[r2SCAN] orthorhombic Hf4ZrC4N (No. 44): mean distance from C to its 6 nearest neighbours = 2.312 Å
[PET-OMat-S (machine-learned potential)] trigonal BaNa2S2 (No. 164), neutral V_{S} defect, 30-atom cell, from the pure elements: formation energy = 4.27 eV
[r2SCAN] tetragonal ThRh2Si2 (No. 139), (100) surface, 4.1 Å film: mean distance to the nearest neighbour = 2.438 Å, distance between the film's outermost nuclei = 2.461 Å, shortest distance between two atoms = 2.333 Å
[PBE] TaNbN2 (P-6), C substituting for N, 5.56% C: density of states within about 0.4 eV of the Fermi level = 0.100 states/eV per atom
[PBEsol] Ge3Si3N8 (P-6), neutral Ge vacancy, 28-atom cell: mean outward shift of the defect site's first shell of neighbours = 0.025 Å, largest shift of a host atom = 0.185 Å
[PET-OMat-S (machine-learned potential)] orthorhombic MnFe3 (No. 65): lowest optical phonon at the zone centre (negative if imaginary) = 103.6 cm⁻¹
[PBE] cubic Mn3Ge (No. 221), (111) surface, 8.3 Å film: work function = 4.50 eV
[LDA] tetragonal ScIn2AlN4 (No. 111), Si_{Al} defect, 1 in 4 (remark: doubtful: it includes the strain energy of another functional's geometry): substitution energy = 0.80 eV
[PBEsol] orthorhombic Zr2CSi (No. 26), neutral Si_{i} defect, 32-atom cell: largest shift of a host atom = 1.847 Å
[PBEsol] Co3Ge2S2 (R-3m): net magnetic moment = 0.06 μB/atom
[rev-vdW-DF2] orthorhombic MoReS4 (No. 51): formation energy = -0.80 eV/atom
[PET-OMat-S (machine-learned potential)] EuIn2Bi2 (P-3m1) (remark: without LO-TO splitting): highest zone-center phonon frequency = 103 cm-1
[r2SCAN] orthorhombic Hf2ZrSnO8 (No. 47), La_{Hf} defect (site 1 of 2), 1 in 4: substitution energy = 4.48 eV
[PBEsol] orthorhombic RuNbO4 (No. 65), (100) surface, 6.5 Å film: mean distance to the nearest neighbour = 1.914 Å, distance between the film's outermost nuclei = 6.009 Å, shortest distance between two atoms = 1.823 Å
[PBEsol] triclinic HfZrSiO6 (No. 1): density = 3.586 g/cm³, mean distance to the nearest neighbour = 1.767 Å, lattice constant a = 5.651 Å, lattice constant b = 5.697 Å, lattice constant c = 6.323 Å, mean distance from Zr to its 4 nearest neighbours = 1.952 Å
[HSEsol] Mg2CrMoO8 (Amm2) (remark: doubtful: it includes the strain energy of another functional's geometry): energy of mixing from MgCrO4 and MgMoO4 in the Cmcm structure = 5.695 meV/atom
[PBE] chalcopyrite MgSiN2, (110) surface, 8.1 Å film (remark: doubtful: it includes the strain energy of another functional's geometry): surface energy = 2.04 J/m2
[PBE] rhombohedral CdInAlO4 (No. 160), under +1.5% of biaxial strain in the (0001) plane (on the ordered crystal's own axes): theoretical widest gap near the Fermi level = 1.089 eV, theoretical gap between filled and empty levels = 1.089 eV
[PBE] V2MoO8, sheet: mean electron effective mass = 0.95 m_e
[PBEsol] orthorhombic ZrPtGe2 (No. 31), (100) surface, 8.2 Å film: density of states within about 0.2 eV of the Fermi level = 0.531 states/eV per atom
[HSE06] anticotunnite Na2S, (010) surface, 4.3 Å film: ionization energy = 3.81 eV
[PBE] Si3C2Sn (P3m1), (11-20) surface, 3.5 Å film: theoretical band gap = 0.00 eV
[PBEsol] rhombohedral Cd2AsCl (No. 160), (11-20) surface, 8.8 Å film: electron affinity = 4.38 eV
[PET-OMAD-S (machine-learned potential)] monoclinic Pb2Be2MgS5 (No. 12): volume = 23.1 Å³/atom
[LDA] CuNi3Al4 (Im-3m): volume = 11.5 Å³/atom
[PBEsol] orthorhombic Cu2GeTe3 (No. 44), (100) surface, 4.3 Å film: mean distance to the nearest neighbour = 2.495 Å, distance between the film's outermost nuclei = 2.771 Å, shortest distance between two atoms = 2.482 Å
[PET-OMat-S (machine-learned potential)] Al4PAs3 (Pmm2), Te substituting for As (site 2 of 2), 1 in 12: substitution energy = 0.54 eV
[PET-OMat-S (machine-learned potential)] trigonal HfTa2C3 (No. 164): elastic constant C44 = 219.0 GPa
[PBE] Ga2SeS, neutral V_{Se} defect in a sheet, 36-atom cell, from the pure elements: formation energy = 2.40 eV
[HSE06] GeAsSe (Pnna), sheet, 1 layer: electron affinity = 3.47 eV
[PET-MAD-S 1.6 (machine-learned potential)] orthorhombic Ge5Si (No. 44), (010) surface, 18.2 Å film, hydrogen-capped: surface energy relative to the bulk and H2 molecules = 0.443 J/m²
[PBEsol] PdNiGe2 (Pmn21), (100) surface, 3.5 Å film: work function = 4.87 eV